Simulation summary

tetragonal W2CuAl5 (space group P4/mmm), V_W^0 (next to 8 Al and 4 Cu), calculated in a cell of 32 atoms by r2SCAN -> average outward relaxation of the first-neighbor shell around the defect -0.038 Å, displacement d_max of the most displaced host atom 0.135 Å
monoclinic In2GeSiO7 (space group Cm), V_O^0 (site 3 of 5), calculated in a cell of 33 atoms by PBE+D3(BJ) -> computed max. energy gap near EF 2.400 eV, computed energy separation between the highest filled and lowest empty states 2.400 eV
Si3CGe2 (space group I-4m2), (100) surface, 7.2 Å film by PBEsol -> WF 4.73 eV
trigonal Si2GeSn (space group P3m1), Ga_Si (next to 3 Si and 1 Sn), 25% Ga-doped by PBE -> density of states within about 0.4 eV of the Fermi energy 0.226 states/eV per atom
In2AlN3, (100)-oriented slab, ca. 10 Å thick, in the ordered crystal's own setting by HSE06@PBE -> electron affinity (EA) 4.21 eV
tetragonal CuAl2 (space group I4/mmm), Ni_Cu, sublattice concentration 1/9 by PBE+D3(BJ) -> a-axis lattice constant 2.734 Å, lattice constant c 11.20 Å, average distance from the impurity site to the 12 nearest atoms 2.626 Å, ΔV_atom/V_atom -0.481 %
trigonal Cd3Se2Te (space group P-3m1), Br_Te, sublattice concentration 1/4 by LDA -> density of states within about 0.4 eV of the Fermi energy 0.166 states/eV per atom
hexagonal Nb3S4 (space group P6_3/m) by LDA (remark: doubtful: it includes the strain energy of another functional's geometry) -> formation energy per atom -1.30 eV atom⁻¹
trigonal SrCeO3 (space group P3m1), V_Sr^0, calculated in a cell of 45 atoms by PBE -> average outward relaxation of the first-neighbor shell around the defect 0.126 Å, displacement d_max of the most displaced host atom 0.254 Å
tetragonal AgCuAl (space group I4mm) by MACE-MPA-0 (machine-learned potential) -> formation energy per atom -0.10 eV atom⁻¹
IrCo2 (space group Immm), neutral Co vacancy, under +4.5% of biaxial strain in the (010) plane, 24-atom cell by r2SCAN -> density of states within about 0.4 eV of the Fermi energy 1.123 states/eV per atom, spin polarisation of the electronic states near the Fermi level -4.97 %, M_tot per cell 2.849 μ_B, max. atomic spin moment ms 2.061 μ_B
Si6CGe5 (space group P3m1), neutral Ge vacancy (site 1 of 5), 36-atom cell by revTPSS -> density of states within about 0.4 eV of the Fermi energy 0.214 states/eV per atom